| formula | symmetry | theory | interband contribution to ε2 at 0.5 eV | interband contribution to ε2 at 0.75 eV | interband contribution to ε2 at 1 eV | interband contribution to ε2 at 1.25 eV | interband contribution to ε2 at 1.5 eV | interband contribution to ε2 at 2 eV |
|---|---|---|---|---|---|---|---|---|
| Rh4Zn3Sn | P4/mmm, tetragonal | DFT (r2SCAN) | 16 | 16 | 17 | 17 | 18 | 18 |